First-principles data

- ZrTi2Pt2NiGe3 (Cm): M06-2X calculated band gap 2.83 eV
- SrTa2Sb2O11 (Cm): mTASK calculated band gap 3.54 eV
- β-WB, +1.6% uniaxial strain along [010], other dimensions held: HISS+SOC calculated band gap 0.00 eV; vs lab value: unstrained WB (β, orthorhombic Bf CrB-type, Cmcm): band gap 0 eV (metallic, no gap)
- PbZnSe2 (I-42d): DFT (LDA) calculated band gap 0.72 eV
- Ga3Al3N4P2 (P3m1), -4.5% uniaxial strain along [11-20], other dimensions held: DFT-HSE06 calculated band gap 0.00 eV
- Fe2PdPtTe8 (C2/m), +2% biaxial strain in the (001) plane, other dimensions held: v2-sregTM calculated band gap 0.00 eV
- Mo3S4Se2 (Cm), at 4 GPa: rev-vdW-DF2 calculated band gap 0.56 eV
- C2H6Hg (P21/c), on the lattice of C2H6Zn: mBEEF calculated band gap 4.76 eV
- Sc2Ge2O7 (C2/m), at 9 GPa: DFT-HSE06 calculated band gap 6.68 eV
- Cu3NbS4 (I-42m): DFT-HSE06 calculated band gap 1.29 eV
- YSc2Si4 (Immm): OFR2 calculated band gap 0.00 eV
- CuFeCl3I (P1): DFT-r2SCAN (remark: not the ground state) calculated band gap 0.59 eV